Compound & Symmetry & Case & Theory & Remark & Result \\
\hline
Rh(CH2CHCH2)(CO) adsorbed on Si-terminated MnP-type RhSi(011) (axes b < a < c) & - & - & r2SCAN+rVV10//rev-vdW-DF2 & the same calculation in rev-vdW-DF2 missed its lab check & formation energy relative to Rh(s), CH4(g), H2O(g) and H2(g) 3.55 eV \\
aqueous binding of C2O4²⁻ to [Ca(H2O)9]²⁺ yielding [Ca(C2O4)(H2O)6] + 3 H2O & - & ligand, in any protonation state: oxalate & ωB97M-V/C-PCM//B3LYP-D4 with no outer waters & the same calculation in ωB97M-V/SMD missed its lab check & common logarithm of the equilibrium binding constant at 25 °C 14.3 \\
dissociative attachment (e + PdO → Pd⁻ + O, gas phase) & - & - & CCSD(T)//ωB97X-D3(BJ) & not checked against measurements & thermochemical threshold E_th(0 K) 1.77 eV \\
H2S adsorbed on chlorinated rutile TiO2(110), with 2.6 terminal Cl and 2.6 bridging Cl per nm² & - & coverage 0.87 per nm², intact & rev-vdW-DF2//r2SCAN+rVV10 & not checked against measurements; depends on the slab's thickness & adsorbate binding energy E_b (more negative = stronger binding) -0.81 eV \\
gas-phase ligand exchange SiH2Cl2 + Al(N(CH3)2)3 → SiHCl2N(CH3)2 + AlH(N(CH3)2)2 & - & - & PW6B95-D3(BJ)//ωB97X-D3(BJ) & not checked against measurements & enthalpy change from reactants to products at 298 K 0.5 kJ mol⁻¹ \\
Ru(0001), with a quarter layer of O in hcp hollows (2×2) & - & W atom (bonded to 6 F, and to O of the surface) of intact adsorbed WF6, coverage 0.99 per nm² & r2SCAN+rVV10 & partly dissociated, with a bond stretched by over 18%; a bond of the surface opens & smallest bond length d(W–F) 1.85 Å; longest W-F bond distance 2.19 Å; length of the W-O bond to the substrate 1.79 Å; vertical distance above the highest heavy atom of the adsorbate-free surface 2.2 Å \\
amorphous phase of In-Ga-Zn-O with 3:1:1 cation stoichiometry & - & O atom (bonded to 2 In and 2 Zn; to 3 In and 1 Zn without the defect; 3.66 Å from the defect) at an O vacancy (charge 0; the missing O was bonded to 4 In; nearest metals In at 1.9 Å, In at 2.0 Å, In at 2.6 Å, In at 2.6 Å and In at 3.6 Å) & HSE06 on r2SCAN geometries & such values missed their lab check; a learned potential made the glass & ¹⁷O C_Q -2.65 MHz \\
reaction of [TiOF2(OH)2]²⁻ with HF in water to give [TiOF3(OH)]²⁻ and H2O & - & - & ωB97M-V/SMD//B3LYP-D4 with 12 explicit outer waters plus a DLPNO-CCSD(T) correction found without them & not checked against measurements, and ωB97M-V/SMD's mean absolute error on binding constants is 1.8 log units & base-10 logarithm of the equilibrium constant at 25 °C 6.6 \\
pair of neutral Rh and Sb atoms in vacuum & - & energetically most favorable electronic state identified & scalar-relativistic r2SCAN & - & highest occupied one-electron energy level at an internuclear separation of 0.8 Å -5.05 eV; highest occupied one-electron energy level at an internuclear separation of 0.9 Å -4.66 eV; highest occupied one-electron energy level at an internuclear separation of 1 Å -5.05 eV; highest occupied one-electron energy level at an internuclear separation of 1.1 Å -4.79 eV; highest occupied one-electron energy level at an internuclear separation of 1.2 Å -4.90 eV; highest occupied one-electron energy level at an internuclear separation of 1.3 Å -4.36 eV \\
bixbyite indium oxide & - & point defect Ni_In, charge +1, on the In site with 6 O at 2.18 Å, atom: In with 6 O at 2.11 to 2.23 Å, 3.8 Å from the defect & r2SCAN ΔSCF & such values missed their lab check, which had only other elements & In 3d core-level shift relative to the same site in the perfect crystal 0.34 eV; In 3d XPS chemical shift vs. the mean of all indium sites in the defect-free crystal 0.35 eV; initial-state In 3d binding-energy shift with respect to the corresponding site in the pristine crystal 0.40 eV; final-state contribution to the In 3d core-level shift relative to the same site in the perfect crystal -0.06 eV \\
(0001)-oriented hexagonal La2O3 with a hydroxylated surface carrying 10.0 OH sites per nm² & - & Cl atom (in Cl3Hf; bonded to Hf, and to La of the surface; accepting 2 H bonds from O; one of 2 alike) of the adsorbed product of the step O-H* + HfCl4 → O-HfCl3* + HCl, θ = 0.83 nm⁻² & r2SCAN ΔSCF on r2SCAN+rVV10 geometries & not checked against measurements; one of several forms of this termination; the surface is metastable, as it has a lower form; the product may have lower forms; a little less sure, as it converged slowly & Cl 2p3/2 binding energy shift relative to Cl bonded to Hf in gas-phase HfCl4 -3.79 eV; electronic relaxation part of the chlorine 2p3/2 XPS shift, referenced to Cl attached to Hf in HfCl4 vapour -1.07 eV \\
the gas-phase dissociation GaMe(dmae)⁻ → Ga(dmae) + CH3⁻ & - & dmae: 2-dimethylaminoethoxo & ωB97M-V//ωB97X-D3(BJ) & not checked against measurements & reaction energy for dissociation at 0 K 1.90 eV \\
amorphous phase of In-Ga-Zn-O with 1:3:6 cation stoichiometry & - & Zn atom (bonded to 5 O; 3.47 Å from the defect) at interstitial H (charge -1; as H on metal; nearest metals Zn at 1.7 Å, Zn at 1.7 Å, Ga at 2.6 Å, Zn at 2.7 Å and Ga at 3.0 Å) & LAK on r2SCAN geometries & such values missed their lab check; a learned potential made the glass; usually not the lowest form at this charge & nuclear quadrupole coupling constant C_Q of ⁶⁷Zn -19.9 MHz \\
Pd2In & Pnma & relaxed using the r2SCAN functional, b the shortest axis and c the longest & PBEsol & - & ballistic conductance per unit area across the (001) plane 0.667 ×10¹⁵ S/m²; ballistic conductance per unit area across the (100) plane 0.414 ×10¹⁵ S/m²; ballistic conductance per unit area across the (010) plane 0.598 ×10¹⁵ S/m²; ballistic conductance per unit area across the (110) plane 0.537 ×10¹⁵ S/m²; ballistic conductance per unit area across the (101) plane 0.488 ×10¹⁵ S/m²; ballistic conductance per unit area across the (011) plane 0.651 ×10¹⁵ S/m² \\
an isolated pair of neutral Na and Mo atoms & - & lowest electronic state found, the interaction energy over the bare nuclei's repulsion & scalar-relativistic r2SCAN & not checked against measurements & screening function φ(1.1 Å) 0.00954; screening function φ(1.2 Å) 0.00701; screening function φ(1.3 Å) 0.00517; screening function φ(1.4 Å) 0.00384; screening function φ(1.5 Å) 0.00288; screening function φ(1.6 Å) 0.00213 \\
gaseous HfEtCl3 & - & name: trichloro(ethyl)hafnium & ωB97X-D3(BJ) & - & Hf–C interatomic distance (central atom to ligand) 2.172 Å; Hf–Cl interatomic distance (central atom to ligand) 2.328 Å; smallest C–Hf–Cl bond angle 105 degrees; largest C–Hf–Cl bond angle 106 degrees; minimum bond angle θ(Cl–Hf–Cl) 113 degrees; ∠(Cl–Hf–Cl)_max 114 degrees \\